| formula | system | functional | remark | result |
|---|---|---|---|---|
| reaction CH3* → CH2* + H* on Si-terminated tetragonal MoSi2(112) precovered with 6.5 CH3 per nm² | slab cell with a surface area of 1.24 nm² | rev-vdW-DF2 | the layer has a lower arrangement that the search missed; the surface itself rearranges; the layer rearranges into a higher form than its reference, and a lower one may exist; may include a further rebuilding of the surface | C-H separation at the saddle point for the dissociating bond 1.61 angstrom; abs(ν_imag) at the TS, rigid slab 782 cm⁻¹; Q_ads^TS (Bader, net) -1.14 e; ZPE(TS) − ZPE(reactant state) -0.13 eV |
| reaction Ru(tmm)(CO)3* → Ru(CH2C(CH)CH2)(CO)3* + H* on Al-terminated RuAl(100) precovered with 22.3 Ru per nm² | 1.61 nm² cell, tmm: trimethylenemethane | rev-vdW-DF2 | the program warned about an electronic state; the search may have missed a lower arrangement of the layer | C-H separation at the saddle point for the dissociating bond 1.65 angstrom; abs(ν_imag) at the TS, rigid slab 803 cm⁻¹; Q_ads^TS (Bader, net) -1.43 e; ZPE(TS) − ZPE(reactant state) -0.14 eV |
| elementary step *CH2CHCHC → *CHCHCHC + *H on the Ni/Si-terminated (010) facet of NiSi in the cell setting with b < a < c | - | rev-vdW-DF2 | - | C-H separation at the saddle point for the dissociating bond 1.68 angstrom; abs(ν_imag) at the TS, rigid slab 807 cm⁻¹; Q_ads^TS (Bader, net) -2.21 e; ZPE(TS) − ZPE(reactant state) -0.19 eV |
| reaction Co(iPr-amd)2* → Co(CH3CH(CH2)NC(CH3)NCH(CH3)CH3)(iPr-amd)* + H* on Co/Si-terminated CoSi(100) precovered with 10.2 H per nm² | 1.56 nm² cell, iPr-amd: N,N'-diisopropylacetamidinate | rev-vdW-DF2 | - | C-H separation at the saddle point for the dissociating bond 1.65 angstrom; abs(ν_imag) at the TS, rigid slab 686 cm⁻¹; Q_ads^TS (Bader, net) -1.36 e; ZPE(TS) − ZPE(reactant state) -0.14 eV |
| reaction Ni(CH2CHCH2)(Cp)* → Ni(CH2CHCH)(Cp)* + H* on Al-terminated NiAl(100) | - | rev-vdW-DF2 | the barrier may be too low, as DFT didn't follow the whole path | C-H separation at the saddle point for the dissociating bond 1.42 angstrom; abs(ν_imag) at the TS, rigid slab 634 cm⁻¹; Q_ads^TS (Bader, net) -3.33 e; ZPE(TS) − ZPE(reactant state) -0.07 eV |
| elementary step cyclo[CH2CH2CH2CH2CH]* → cyclo[CH2CH2CH2CHCH]* + H* on the Al/Cu-terminated θ-CuAl2(101) surface | - | rev-vdW-DF2 | - | C-H separation at the saddle point for the dissociating bond 1.67 angstrom; abs(ν_imag) at the TS, rigid slab 726 cm⁻¹; Q_ads^TS (Bader, net) -0.74 e; ZPE(TS) − ZPE(reactant state) -0.16 eV |
| the reaction CH4* → CH3* + H* on Al/Ir-terminated IrAl(110) precovered with 7.8 CH3 per nm² | 1.02 nm² cell | rev-vdW-DF2 | the barrier may be too high, as the path starts above the reactants' lowest state | C-H separation at the saddle point for the dissociating bond 1.49 angstrom; abs(ν_imag) at the TS, rigid slab 832 cm⁻¹; Q_ads^TS (Bader, net) -0.04 e; ZPE(TS) − ZPE(reactant state) -0.06 eV |
| *CHOH → *COH + *H on Ni2Al3(10-11) (Al-terminated) | - | rev-vdW-DF2 | - | C-H separation at the saddle point for the dissociating bond 1.81 angstrom; abs(ν_imag) at the TS, rigid slab 790 cm⁻¹; Q_ads^TS (Bader, net) -1.65 e; ZPE(TS) − ZPE(reactant state) -0.16 eV |
| elementary step CH3CH2OH* → CH3CHOH* + H* on Cl-covered Ir(111) with 7.8 preadsorbed Cl atoms per nm² | slab cell with a surface area of 1.03 nm² | rev-vdW-DF2 | the search may have missed a lower arrangement of the layer; the barrier may be too low, as DFT didn't follow the whole path | C-H separation at the saddle point for the dissociating bond 1.69 angstrom; abs(ν_imag) at the TS, rigid slab 178 cm⁻¹; Q_ads^TS (Bader, net) 0.44 e; ZPE(TS) − ZPE(reactant state) -0.17 eV |
| the reaction CH3NCH* → CH2NCH* + H* on Si-terminated IrSi(011) (axes b < a < c) precovered with 7.6 Si per nm² | 1.57 nm² cell | rev-vdW-DF2 | the surface itself rearranges | C-H separation at the saddle point for the dissociating bond 1.54 angstrom; abs(ν_imag) at the TS, rigid slab 1049 cm⁻¹; Q_ads^TS (Bader, net) -1.87 e; ZPE(TS) − ZPE(reactant state) -0.15 eV |
| the reaction (CH3)3CNH2* → CH3C(CH2)(CH3)NH2* + H* on Mo(110) precovered with 2.3 (EtCp) per nm² | 1.75 nm² cell | rev-vdW-DF2 | - | C-H separation at the saddle point for the dissociating bond 1.56 angstrom; abs(ν_imag) at the TS, rigid slab 1063 cm⁻¹; Q_ads^TS (Bader, net) -0.40 e; ZPE(TS) − ZPE(reactant state) -0.17 eV |
| the reaction Pt(cod)* + O* → Pt(cyclo[CH2CH2CHCHCH2CHCHCH])* + OH* on Pt(111) | cod: 1,5-cyclooctadiene | rev-vdW-DF2 | - | C-H separation at the saddle point for the dissociating bond 1.51 angstrom; H-O bond length in the transition state (forming bond) 1.13 angstrom; abs(ν_imag) at the TS, rigid slab 895 cm⁻¹; Q_ads^TS (Bader, net) -0.07 e; ZPE(TS) − ZPE(reactant state) -0.19 eV |
| Ru(acac)2(CO)2* → Ru(CH3C(O)CHC(CH2)O)(acac)(CO)2* + H* (acac = acetylacetonate) on Ru(0001) with a preadsorbed NH layer of 3.8 per nm² | 1.59 nm² cell, acac: acetylacetonate | rev-vdW-DF2 | - | C-H separation at the saddle point for the dissociating bond 1.41 angstrom; abs(ν_imag) at the TS, rigid slab 778 cm⁻¹; Q_ads^TS (Bader, net) -1.13 e; ZPE(TS) − ZPE(reactant state) -0.13 eV |
| reaction Ti(C6H6)2* → Ti(cyclo[CCHCHCHCHCH])(C6H6)* + H* on Si-terminated C54-TiSi2(111) precovered with 13.2 H per nm² | slab cell with a surface area of 1.82 nm² | rev-vdW-DF2 | the layer has a lower arrangement that the search missed; the surface itself rearranges; counts from the reactant's rearranged layer; the search may have missed a lower arrangement of the layer; may include a further rebuilding of the surface | C-H separation at the saddle point for the dissociating bond 1.48 angstrom; abs(ν_imag) at the TS, rigid slab 1257 cm⁻¹; Q_ads^TS (Bader, net) -0.36 e; ZPE(TS) − ZPE(reactant state) -0.16 eV |
| reaction Ti(N(CH3)2)2Cl2* → Ti(CH3NCH2)(N(CH3)2)Cl2* + H* on Al-terminated Al3Ti(110) precovered with 2.9 CH3CH(CH2)CH3 per nm² | slab cell with a surface area of 1.4 nm² | rev-vdW-DF2 | the layer rearranges into a higher form than its reference, and a lower one may exist; the search may have missed a lower arrangement of the layer | C-H separation at the saddle point for the dissociating bond 1.57 angstrom; abs(ν_imag) at the TS, rigid slab 1355 cm⁻¹; ZPE(TS) − ZPE(reactant state) -0.22 eV |
| reaction Ni(CH2CHCH2)(Cp)* → Ni(CH2CHCH)(Cp)* + H* on Ni-terminated δ-Ni2Si(100) (axes b < a < c) precovered with 3.8 Cl per nm² | slab cell with a surface area of 1.05 nm² | rev-vdW-DF2 | the barrier may be too high, as the path starts above the reactants' lowest state; the layer rearranges into a higher form than its reference, and a lower one may exist | C-H separation at the saddle point for the dissociating bond 1.65 angstrom; abs(ν_imag) at the TS, rigid slab 361 cm⁻¹; Q_ads^TS (Bader, net) -0.35 e; ZPE(TS) − ZPE(reactant state) -0.16 eV |
| reaction Co(acac)2* → Co(CH3C(O)CHC(CH2)O)(acac)* + H* on Al/Co-terminated CoAl(110) | acac: acetylacetonate | rev-vdW-DF2 | the program warned about an electronic state | C-H separation at the saddle point for the dissociating bond 1.52 angstrom; abs(ν_imag) at the TS, rigid slab 1005 cm⁻¹; Q_ads^TS (Bader, net) -3.02 e; ZPE(TS) − ZPE(reactant state) -0.18 eV |
| the reaction MeCpH* → (MeCp)* + H* on Si-terminated HfSi(210) (axes b < c < a) | MeCpH: 1-methylcyclopentadiene | rev-vdW-DF2 | the saddle is mainly another motion than the bond's breaking | C-H separation at the saddle point for the dissociating bond 1.14 angstrom; abs(ν_imag) at the TS, rigid slab 180 cm⁻¹; Q_ads^TS (Bader, net) -0.33 e; ZPE(TS) − ZPE(reactant state) -0.02 eV |
| reaction CH2CH(O)CCH* + O* → CHCCH(CH)O* + OH* on the Rh(100) surface | - | rev-vdW-DF2 | - | C-H separation at the saddle point for the dissociating bond 1.36 angstrom; H-O bond length in the transition state (forming bond) 1.32 angstrom; abs(ν_imag) at the TS, rigid slab 1545 cm⁻¹; Q_ads^TS (Bader, net) -1.49 e; ZPE(TS) − ZPE(reactant state) -0.15 eV |
| hydrogen transfer to the surface (Ni(CH2CHCH2)2* → Ni(CH2CHCH2)(CH2CHCH)* + H*) on Si-terminated NiSi2(111) with an initial Si adatom density of 15.6 nm⁻² | slab cell with a surface area of 1.15 nm² | rev-vdW-DF2 | the surface itself rearranges; the layer rearranges into a higher form than its reference, and a lower one may exist | C-H separation at the saddle point for the dissociating bond 1.70 angstrom; abs(ν_imag) at the TS, rigid slab 1082 cm⁻¹; Q_ads^TS (Bader, net) -1.65 e; ZPE(TS) − ZPE(reactant state) -0.18 eV |
| reaction Co(tmeda)Cl2* → Co(CH3N(CH2)CH2CH2N(CH3)CH3)Cl2* + H* on Si-terminated CoSi2(111) precovered with 2.7 N(CH3)2 per nm² | 1.49 nm² cell, tmeda: tetramethylethylenediamine | rev-vdW-DF2 | further bonds break past the saddle | C-H separation at the saddle point for the dissociating bond 1.58 angstrom; abs(ν_imag) at the TS, rigid slab 1288 cm⁻¹; Q_ads^TS (Bader, net) -1.09 e; ZPE(TS) − ZPE(reactant state) -0.19 eV |